Compound & System & Theory & Remark & Result \\
\hline
gas-phase dissociative ionization e⁻ + Mo(NtBu)2(NMe2)2 → Mo(NtBu)2(NMe2) + NMe2⁺ + 2 e⁻ & - & PBE0-D3(BJ)//ωB97X-D3(BJ) & not checked against measurements; a ground state's spin is unsure; the ion is taken intact, though it has a lower isomer & thermochemical threshold E$_{th}$(0 K) 11.81 eV \\
loss of one I atom from adsorbed SiF$_{2}$I$_{2}$ to the surface, forming SiF$_{2}$I* and I*, on Si-terminated TiSi$_{2}$ (C54) (111) & - & RPBE//rev-vdW-DF2 & the reactant is unbound in this method, so this means little & activation energy (E$_{a}$) relative to the adsorbed reactant state 0.37 eV \\
amorphous HfO$_{2}$ with a surface OH density of 6.7 nm⁻² & band of the O-H stretch of hydrogen-bonded OH bonded to two Hf (the lower in wavenumber of 2 such; one mode per cell), supercell cross-section 1.2 nm² & r2SCAN+rVV10 & not checked against measurements; one small patch, and a learned potential made the glass & infrared intensity I$_{⊥}$ (per cell, field perpendicular to the surface plane) 260 km/mol \\
a-SiO$_{2}$ (4.1 OH/nm²) & reaction phenol → OPh* + H* (by O-H scission, opening one of the surface's Si-O bonds), simulation cell cross-section 1.45 nm² & r2SCAN+rVV10 & one patch of a glass that a learned potential made; the slab has a lower form & d(H–O) of the new bond in the product 0.97 Å; d(O–Si) of the new bond in the product 1.64 Å \\
polar Pca2₁ phase of Hf$_{0.5}$Zr$_{0.5}$O$_{2}$ with 6.25 cat.% Gd and compensating vacancies on 1.56% of O sites & ε$_{biax}$ = -1%, (001) film, one Hf$_{15}$Zr$_{15}$Gd$_{2}$O$_{63}$ SQS, monodomain, axes: 1 long, 3 along P (P = 0 in fluorite) & r²SCAN & not checked against measurements & elastic constant C$_{11}$ 391 GPa; elastic constant C$_{22}$ 386 GPa; elastic constant C$_{33}$ 394 GPa; elastic constant C$_{23}$ 134 GPa; elastic constant C$_{13}$ 122 GPa; elastic constant C$_{12}$ 164 GPa \\
the gas-phase dissociative electron attachment e⁻ + HfMeCl2 → HfCl2 + CH3⁻ & - & PBE0-D3(BJ)//ωB97X-D3(BJ) & not checked against measurements & thermochemical threshold E$_{th}$(0 K) 3.26 eV \\
Si(100)-2×1:H, with a single H on every dimer atom & reaction Si-H* + Ru(dmbd)(CO)3 → Si-Ru(CO)3(dmbd·H)* (Ru(dmbd)(CO)3 = tricarbonyl(2,3-dimethylbutadiene)ruthenium), simulation cell cross-section 1.18 nm² & r2SCAN+rVV10 & not checked against measurements & reaction energy from the separated reactants to the adsorbed products -0.30 eV \\
substitutional defect Be_In in an unsupported InSe sheet one monolayer thick & - & dielectric-dependent range-separated hybrid r2SCAN & - & maximum stable charge state 1 e; minimum stable defect charge q$_{min}$ -1 e \\